## (100)-oriented TiO2/GeO2 superlattice in the rutile structure, 2 and 2 cation planes in turn, stress-free, space group Pmn21
HSE06 on r²SCAN+rVV10 geometries results
remark: not checked against measurements
calculated electronic band gap: 3.34 eV

## wurtzite AlN with Ca on 8.33% of the cation sites and Hf on 8.33% of the cation sites, (0001) film at -2% biaxial strain, one quasi-random Al40Ca4Hf4N48 cell
HSE06 on r²SCAN+rVV10 geometries results
remark: this method missed its lab check
calculated electronic band gap (counting any defect levels): 3.65 eV

## polar o-Hf0.75Zr0.25O2 with 12.5% of the cations replaced by Al and 3.12% of the O sites left vacant as compensation, unstressed, disorder represented by a single Hf21Zr7Al4O62 quasirandom cell
HSE06 hybrid DFT results
remark: not checked against measurements
calculated electronic band gap (counting any defect levels): 5.51 eV

## polar o-ZrO2 with 6.25% of the cations replaced by Al and 1.56% of the O sites left vacant as compensation, on a (111) polar-phase template at +2% epitaxial strain, in its own energetically favored orientation, one Zr30Al2O63 quasirandom configuration
HSE06 on r²SCAN+rVV10 geometries results
remark: not checked against measurements; the best-oriented polar phase is strongly distorted
calculated electronic band gap (counting any defect levels): 5.08 eV

## 180° domain wall on the (21-30) plane in wurtzite ZnSe, kinked IDB*, kink spacing 2½ cells, migrating by kink motion, +3% biaxial strain perpendicular to the polar axis
HSE06 on r²SCAN+rVV10 geometries results
remark: not checked against measurements; small changes of the gap are unreliable
calculated electronic band gap (of a single domain, on the supercell's k-mesh): 2.14 eV
calculated electronic band gap (with the walls, on the supercell's k-mesh): 2.13 eV
valence band edge relative to the single-domain value: 0.03 eV
conduction band edge relative to a single domain's: 0.01 eV

## tetragonal (P42/nmc) HfO2 with Sc on 12.5% of the cation sites and compensating vacancies on 3.12% of the O sites, clamped to the polar phase's (001) plane at -2% biaxial strain, in its own lowest orientation, one quasi-random Hf28Sc4O62 cell
DFT-LDA results
remark: not checked against measurements
calculated electronic band gap (counting any defect levels): 4.26 eV

## polar orthorhombic (Pca21) ZrO2 with Sr on 6.25% of the cation sites and compensating vacancies on 3.12% of the O sites, with the dopants filling adjacent cation planes in turn, normal to the polar phase's b axis, stress-free, Zr30Sr2O62 cell, uniform polarization reversal with oxygen crossing the cation planes, through Pbcm
HSE06 on r²SCAN+rVV10 geometries results
calculated electronic band gap (at the transition state): 4.27 eV

## anatase TiO2 supercell of 8 formula units with 1 Lu and 1 Ta substituting for Ti, most stable configuration found, fully relaxed cell, P2 symmetry
HSE06 on r²SCAN+rVV10 geometries results
remark: not checked against measurements; its symmetry isn't settled; 4f levels left out
calculated electronic band gap: 3.65 eV

## tetragonal ZrO2 (P42/nmc) whose cation sites are 6.25% Gd and 3.12% Si and whose O sites are 1.56% vacant for charge compensation, unstressed, disorder represented by a single Zr29Gd2SiO63 quasirandom cell
DFT (PBEsol) results
remark: not checked against measurements; 4f levels left out
calculated electronic band gap (counting any defect levels): 4.03 eV

## a 3-layer stack of MoSi2N4 in AbBcBbA BaAcAaB AbBcBbA stacking, sites lettered from the bottom, anions in capitals
optB86b-vdW results
remark: not checked against measurements
calculated electronic band gap: 1.67 eV

## rutile-type TiO2 with 1 Y and 1 V substituted on the Ti sublattice per 8-formula-unit cell, lowest-energy configuration found, relaxed to zero stress, space group Cm
DFT (PBEsol) results
remark: not checked against measurements; functionals give different forms of the rutile cell
calculated electronic band gap: 1.94 eV

## antipolar HfO2, orthorhombic, SG 61 (Pbca), under no external stress
r2SCAN meta-GGA results
calculated electronic band gap: 4.88 eV

## scandium-doped zinc blende GaN, 8.33 at.% on the cation sublattice, unstressed, disorder represented by a single Ga44Sc4N48 quasirandom cell
HSE06 on r²SCAN+rVV10 geometries results
remark: this method missed its lab check
calculated electronic band gap (counting any defect levels): 3.26 eV

## neodymium-doped zinc blende AlN, 25 at.% on the cation sublattice, unstressed, disorder represented by a single Al36Nd12N48 quasirandom cell
HSE06 on r²SCAN+rVV10 geometries results
remark: this method missed its lab check; 4f levels left out
calculated electronic band gap (counting any defect levels): 3.50 eV

## ZrO2 in the polar orthorhombic Pca2_1 phase, (101)-oriented film, -3% biaxial strain
DFT (PBEsol) results
remark: not checked against measurements
calculated electronic band gap: 3.85 eV

## anatase TiO2 supercell of 8 formula units with 3 Ga and 3 Ta substituting for Ti, space group P1, single quasi-random configuration, relaxed stress-free cell
DD-PBE0 on r²SCAN+rVV10 geometries results
remark: not checked against measurements
calculated electronic band gap: 4.06 eV